DFT results

Compound, Case, Theory, Remark, lg(uptake rate on H-covered Ru / uptake rate on SiO2) at 150 °C, lg(uptake rate on H-covered Ru / uptake rate on SiO2) at 250 °C, lg(uptake rate on H-covered Ru / uptake rate on SiO2) at 350 °C
Ru(0001) with H at 1 ML in the fcc hollows compared to a-SiO2 with 4.1 surface OH per nm², "initial uptake of tetrakis(ethylmethylamido)hafnium with no inhibitor, P_prec = 10 Pa", transition-state theory on r²SCAN+rVV10 (no better than guessing on published processes), "this method missed its lab check on sticking probabilities; first steps on ideal surfaces, not a film's selectivity; one patch of a glass that a learned potential made; the slab has a lower form; this approach missed its lab check on selectivity; uptake on H-covered Ru may be too high; uptake on SiO2 may be too high", -4.8, -5.3, -5.5